At the MACE-MPA-0 (machine-learned potential) level, In2GaAlO6 (P-6m2) (-4.5% biaxial strain in the (0001) plane) shows a volume of 11.0 Å³ per atom.